Simulation summary

compound; symmetry; functional; L* value; CIELAB a*; CIE b*; chroma (C*_ab)
InSc₄GeN₂; P6̄m2; r2SCAN; 77; 1; 7; 7
Au₆Pd₅Ca; Cmmm; r2SCAN; 77; 3; 0.00; 3
Pt₅TiMg₄; P4/mmm; r2SCAN; 83; 0.00; 6; 6
La5CO4; I4/m; r2SCAN; 61; 2; 26; 26
SrBa₂GeO; P4/mmm; r²SCAN+rVV10; 67; -1; 0.00; 1
Rh₄Ni₂Sc₂C; I4/mmm; r2SCAN; 79; 1; 3; 4
NiSi₃P₂; P1; r2SCAN; 75; 0.00; -1; 1
AgPt₅Y₆; Immm; r2SCAN; 72; 2; 16; 16
ZnRu₄Ti₃; P4/mmm; r2SCAN; 80; -2; -3; 3
Mg8NiIn5; I-4; r2SCAN; 92; 0.00; 0.00; 0.00
NbHf₅C₅; C2/m; r2SCAN; 74; 2; 5; 5
Ni₄Mg₈B; Fd3̄m; r2SCAN; 86; -2; 2; 3
α-AlTmB₄; -; r2SCAN; 73; 2; 4; 4
Ni₉CeSi₄; I4/mcm; r2SCAN; 77; 0.00; 7; 7
RhMoTi₂; P4/mmm; r2SCAN; 81; 2; 6; 6
Pt₂Rh₄Mg₂B; I4/mmm; r2SCAN; 82; 1; 1; 1